First-principles data

Compound; Symmetry; Functional; Result
BiSbSTe2; C2/m; PET-OMat-S+D3(BJ) (machine-learned potential); "G_VRH 19.05 GPa; VRH Young's modulus 48.48 GPa"
Cd4ZnSe5; I-4m2; GGA-PBEsol; "G_VRH 16.86 GPa; VRH Young's modulus 45.86 GPa; elastic modulus C11 81.46 GPa; elastic modulus C12 33.01 GPa"